First-principles data

Calculations on HfO2 with the monoclinic P21/c structure and 6.25% cationic substitution by Si (in-plane cell vectors of the polar phase's (111) plane scaled by +1% biaxial strain, own orientation of lowest energy, one special quasi-random Hf30Si2O64 cell) with r²SCAN+rVV10 (remark: not checked against measurements; the monoclinic phase is strongly distorted) yield a pseudocubic lattice parameter, shortest axis of 5.034 Å, an intermediate edge length of the pseudocubic cell of 5.144 Å and a largest of the three pseudocubic cell lengths of 5.382 Å.
Calculations on an H atom (neighbours Ga at 1.54 Å (which has 3 O); nearest O at 2.81 and 2.85 Å) at an O vacancy holding one H (charge +1; as H on metal; the missing O was bonded to 3 Ga; nearest metals Ga at 1.7 Å, Ga at 2.5 Å, Ga at 2.6 Å, Ga at 3.6 Å and Ga at 3.6 Å) in a-Ga2O3 with LAK on r²SCAN geometries (remark: such values missed their lab check, which had only other elements; a learned potential made the glass; includes a lasting rearrangement of the glass) yield a quadrupolar coupling C_Q(²H) of 0.083 MHz and an asymmetry ηQ of the quadrupole coupling tensor of 0.03.
With RPBE//rev-vdW-DF2, we obtain for RuO_ads → Ru_ads + O_ads on the (0001) surface of ruthenium a forward barrier Ea,fwd, referenced to the adsorbed reactant of 0.66 eV.
With DFT-r2SCAN, we obtain for the N-O interstitial pair in metallic rhodium in Fm-3m, cubic (pair at 4.14 Å in a cell of 108 lattice sites, no bridging host atoms, 6 Rh in the first shell of N, 4 in that of O) a relaxation volume difference ΔΩ_rel (pair minus sum of isolated defects) of -0.2 Å3, a maximum host-atom displacement of 0.27 Å, a QTAIM atomic charge q(N) of -0.88 e, a closest N-Rh contact of 2.00 Å, a QTAIM atomic charge q(O) of -0.85 e and a closest O-Rh contact of 1.91 Å.
With RPBE//r²SCAN+rVV10, we obtain for the reaction Zr* + 4 F* + 2 PMe3(g) → ZrF4(PMe3)2(g) at the added Zr atom (originally bonded to 6 F) on β-ZrF4(100) with one added ZrF4 unit (1.54 nm² cell) (remark: not checked against measurements) an overall reaction energy, normalized per atom removed of -0.86 eV.
Calculations on the band of the Si-O stretch of OH bonded to Si (mixed with the bend of OH bonded to Si; motion of the slab's own bonds; 3 modes per cell) at the reacting site before the step O-H* + Mo(NtBu)2(NMe2)2 → O-Mo(NtBu)2(NMe2)* + HNMe2 on OH-terminated α-cristobalite SiO2(101) with 4.9 single Si-OH groups per nm² (in-plane cell area of 1.6 nm²) with DFT-PBEsol (remark: not checked against measurements) yield an IR intensity per cell with the field normal to the surface of 200 km/mol.
Calculations on the gas-phase dissociative ionization e⁻ + SbCl2(NCO) → SbCl2 + NCO⁺ + 2 e⁻ with r²SCAN-D4//ωB97X-D3(BJ) (remark: not checked against measurements) yield a thermochemical onset at 0 K of 14.99 eV.
With rev-vdW-DF2, we obtain for HF* dissociation to F* and H* on the Si-terminated NiSi2(111) surface (remark: not checked against measurements) a reaction energy with each species adsorbed separately of -1.61 eV.
With DFT-r2SCAN, we obtain for Li in an interstitial position in t-hafnium dioxide (remark: may be far off, from a poor partition) a Bader charge of the Li atom in charge state +1 of 0.87 e.
With r²SCAN + T-matrix and Boltzmann transport, we obtain for Zr replacing Sn in rutile stannic oxide (neutral defects, 1 × 10²⁰ cm⁻³, 300 K, RTA) (remark: this method missed its lab check) a ν at 50% cumulative κL of 3.0 THz and a phonon mean free path ℓ at which the normalised accumulated κ is 50% of 78 nm.
Calculations on TiCl4 adsorbed on bare tetragonal SrTiO3(001) with TiO2 termination (coverage 0.83 per nm², reacted: split into Ti (on O and Sr) and 4 × Cl (on Ti), 4 Ti-Cl bonds opened) with ωB97M-V//r²SCAN+rVV10 (remark: not checked against measurements; the real surface's reconstruction is left out; other products may be lower) yield a reactive adsorption energy from the gas (negative if exothermic) of -4.56 eV.
Calculations on NH2-covered Si-terminated TaSi2(10-12) (in-plane cell area 1.53 nm²) with rev-vdW-DF2 (remark: the surface itself rearranges; lies above a mixture of thinner and denser layers in rev-vdW-DF2) yield a WF at 13.8 per nm² of 2.22 eV and an average Bader charge per adsorbate at a coverage of 13.8 nm⁻² of -0.77 e.